Simulation summary

SiBr$_{2}$I$_{2}$* on Si-terminated Mo$_{5}$Si$_{3}$(110) by rev-vdW-DF2 (remark: this method missed its lab check on binding energies) → ΔG of adsorption at 200 °C and a pressure of 10 Pa, harmonic adsorbate model -1.08 eV, ΔG of adsorption at 300 °C and a pressure of 10 Pa, harmonic adsorbate model -0.80 eV, ΔG of adsorption at 400 °C and a pressure of 10 Pa, harmonic adsorbate model -0.52 eV
AlH$_{2}$F on Al-terminated D0₂₃-ZrAl$_{3}$(110) by r2SCAN+rVV10//rev-vdW-DF2 (remark: the same calculation in rev-vdW-DF2 missed its lab check on binding energies) → ΔG of adsorption at 200 °C and a pressure of 10 Pa, harmonic adsorbate model -1.03 eV, ΔG of adsorption at 300 °C and a pressure of 10 Pa, harmonic adsorbate model -0.77 eV, ΔG of adsorption at 400 °C and a pressure of 10 Pa, harmonic adsorbate model -0.52 eV